Simulation summary

formula, theory, remark, result
orthorhombic Ni2Si(101)/orthorhombic GeS(100), r²SCAN+rVV10, -, smallest cross-interface atomic separation 2.25 Å; interface dipole 0.74 eV
Ta(110) on a BAs(110) substrate, r²SCAN+rVV10 with HSE06 band edges, -, n-type Schottky barrier height 1.37 eV
cubic HfPdSn(110)/cubic TmNiSb(110), r²SCAN+rVV10, -, interface separation energy 3.78 J m-2; smallest cross-interface atomic separation 2.56 Å; interface dipole 0.77 eV
crystalline ZrAlN2 on amorphous HfO2 with 2 O/nm² between them, r²SCAN with HSE06 band edges, a learned potential made the glass; doubtful, p-type Schottky barrier height 4.506 eV
Pmn21 Ag3PS4(100) on F-43m ThNiSn(100), r²SCAN+rVV10, -, interface separation energy 2.02 J m-2; smallest cross-interface atomic separation 2.40 Å; interface dipole 1.26 eV
monoclinic Ni3Sn4(001)/monoclinic Li3TaO4(001), r²SCAN+rVV10, -, smallest cross-interface atomic separation 2.07 Å; interface dipole 0.96 eV
monoclinic Ta2O5(100)/4H SiC(11-20), r²SCAN+rVV10, -, interface separation energy 2.23 J m-2; smallest cross-interface atomic separation 1.71 Å; interface dipole 0.13 eV
tetragonal V3B2(110) on trigonal CaMg2N2(0001), r²SCAN+rVV10 with HSE06 band edges, this method failed a lab check: a barrier's change between two metals on one substrate, n-type Schottky barrier height 1.41 eV; p-type Schottky barrier height 1.89 eV
interface between Nb5Si3 and GaSb(001), r2SCAN, -, interface energy 0.75 J m-2
cubic MgSe(100)/cubic CsAu(100), r²SCAN+rVV10, -, interface separation energy 0.42 J m-2; smallest cross-interface atomic separation 2.70 Å; interface dipole -0.17 eV
interface of KTaO3 with AgTa0.75Sb0.25O3 (substrate: AgTa0.75Sb0.25O3(001)), a dielectric-dependent hybrid + SOC, this method failed a lab check: barrier for electrons, conduction band offset of AgTa0.75Sb0.25O3 with respect to KTaO3 0.289 eV
Pm-3m HoTl(110) on Fm-3m MnO(100), r²SCAN+rVV10, -, smallest cross-interface atomic separation 2.22 Å; interface dipole 1.39 eV
rhombohedral AgInO2(01-12)/cubic RbCl(100) interface, r²SCAN+rVV10 with HSE06 band edges, -, valence band offset of AgInO2 with respect to RbCl 1.85 eV; conduction band offset of AgInO2 with respect to RbCl -2.82 eV
amorphous B0.9Pr0.1O1.5 on GaN, r2SCAN, a learned potential made the glass, insulator mass density ρ 2.251 g/cm³; electronic contribution to the insulator's dielectric constant 2.210
amorphous Ho0.9Si0.1O1.55 on a GaN substrate, r2SCAN, a learned potential made the glass, insulator mass density ρ 8.108 g/cm³; electronic contribution to the insulator's dielectric constant 3.685
amorphous Al2O3 covered by CoRu, r²SCAN with HSE06 band edges, a learned potential made the glass; doubtful, p-type Schottky barrier height 3.758 eV
amorphous Nd1O1.09N0.27 on GaN, r²SCAN with hybrid band edges, a learned potential made the glass; 4f levels left out, hole tunneling barrier -0.693 eV
hexagonal MoS2(0001)/cubic ZrO2(111) interface, r²SCAN+rVV10 with HSE06 band edges, -, valence band offset of MoS2 with respect to ZrO2 2.23 eV; conduction band offset of MoS2 with respect to ZrO2 -1.32 eV
orthorhombic Ni2Si(001)/monoclinic ScTaO4(110), r²SCAN+rVV10, -, smallest cross-interface atomic separation 1.67 Å; interface dipole 0.49 eV
monoclinic Pt5Se4(001)/orthorhombic Ag2BaSnS4(001), r²SCAN+rVV10, -, smallest cross-interface atomic separation 2.41 Å; interface dipole 0.75 eV
interface between HfSi and c-BN(001), r²SCAN with HSE06 band edges, this method failed its lab check, n-type Schottky barrier height 3.39 eV; p-type Schottky barrier height 2.39 eV
Pm-3m ScPd3(110) on Cc Cu2GeSe3(010), r²SCAN+rVV10, -, smallest cross-interface atomic separation 2.43 Å; interface dipole -0.69 eV
Pnma Ca2Ge(011) on Pm-3m LaAlO3(110), r²SCAN+rVV10 with HSE06 band edges, -, valence band offset of Ca2Ge with respect to LaAlO3 4.60 eV; conduction band offset of Ca2Ge with respect to LaAlO3 0.42 eV
"cubic GaAs(100)/tetragonal ZnSnAs2(100) interface, lattice match 3", r²SCAN+rVV10 with HSE06 band edges, not checked against measurements, valence band offset of GaAs with respect to ZnSnAs2 -0.20 eV; conduction band offset of GaAs with respect to ZnSnAs2 0.46 eV